Calculated properties

1. TiTa3Si2 in Fmm2: PET-OMat-S (machine-learned potential) volume 16.0 Å^3/atom
2. Ba2MgO3 in Immm: HSE (remark: doubtful: two programs disagree under PBEsol) volume 16.9 Å^3/atom
3. InGa3As4 in Pmm2, -1% biaxial strain in the (010) plane: GGA-PBEsol volume 23.6 Å^3/atom
4. ditungsten nitride in P6_3/mmc, (0001) in-plane biaxial strain of -0.8%: r²SCAN volume 12.0 Å^3/atom
5. Sn2HfS3Se3 in P3m1: r2SCAN+D3(BJ) volume 24.4 Å^3/atom
6. InB3Sb2As2 in Amm2: LDA volume 18.7 Å^3/atom
7. CdZn3Te3Se in Pmm2: MACE-MPA-0 (machine-learned potential) volume 29.8 Å^3/atom
8. LaScIr in P4/nmm: HSE12 volume 24.0 Å^3/atom